BeSe (space group P-3m1) / r²SCAN+D3(BJ) / computed band gap Eg: 3.44 eV [measured: BeSe (F-43m): band gap 4.2 eV]
C18H14O2S2 (space group P-1), at 1 GPa / r²SCAN+D3(BJ)-ATM / computed band gap Eg: 0.84 eV
SrMnSb2 (space group P4/nmm), -0.75% biaxial strain in the (001) plane / TPSS / computed band gap Eg: 0.00 eV
VNb (space group Pmm2, #25) / HISS (remark: doubtful: it relaxed to a cell whose proportions differ from the given one's by over 8%) / computed band gap Eg: 0.00 eV
PbO2 (lead dioxide) (space group Pnma, #62), +1% [010] uniaxial strain / DFT (r2SCAN) / computed band gap Eg: 0.00 eV [measured: unstrained PbO2 (β, P42/mnm): optical gap 1.7 eV]
Hf4MoSi3C8 (space group P3m1) / DFT (r2SCAN) / computed band gap Eg: 0.00 eV
BaMg2AgSi (space group I4mm, #107), ε_biax = +3% in the (001) plane, all other strains zero / DFT (PBEsol) / computed band gap Eg: 0.00 eV
Ni3Au4 (space group I4/mmm, #139), -2.4% [100] uniaxial strain / PBEsol+DMFT / computed band gap Eg: 0.00 eV